According to r2SCAN+rVV10, antipolar Pbca-HfO2 with 12.5% of the host cations replaced by praseodymium and 3.12% of the oxygen sites left vacant to compensate (stress-free, one quasi-random Hf28Pr4O62 cell) has an effective CN of Pr of 7.0, a mean Pr bond length of 2.388 Å, an effective CN of Hf of 6.5, a mean Hf bond length of 2.125 Å, an effective CN of O of 3.3 and a mean O bond length of 2.139 Å.
At the r2SCAN+rVV10 level, Pr-doped tetragonal (P42/nmc) Hf0.5Zr0.5O2 with Pr on 18.8% of cation sites and compensating vacancies on 4.69% of O sites (stress-free, one quasi-random Hf13Zr13Pr6O61 cell) (remark: the tetragonal cell is distorted, and is tetragonal only on average; nearer to cubic than to tetragonal) shows an effective CN of Pr of 7.4, a mean Pr bond length of 2.419 Å, an effective CN of Hf of 6.6, a mean Hf bond length of 2.130 Å, an effective CN of Zr of 6.5 and a mean Zr bond length of 2.153 Å.